First-principles data

SrF2 [Fm-3m], fluorite-type structure, in shear on (001) along [110], other stresses relaxed / r²SCAN (remark: past the first instability in r2SCAN) / shortest F–F bond length at peak stress among bonds present in the unstrained crystal: 2.75 Å / length of the longest original F–F bond at the stress maximum: 3.32 Å / shortest Sr–F bond length at peak stress among bonds present in the unstrained crystal: 2.37 Å / d_max(Sr–F) at peak stress over pairs that are neighbors at zero strain: 2.83 Å
(CH3)2NNH2 adsorbed on Mo(110) precovered with 2.3 acac per nm², 1.75 nm² cell, acac: acetylacetonate / rev-vdW-DF2 (remark: the layer has a lower arrangement that the search missed) / smallest bond length between N of the adsorbate and Mo of the surface: 2.29 Å / longest intra-adsorbate C-N bond length: 1.48 Å / N-N bond length of the adsorbed species: 1.48 Å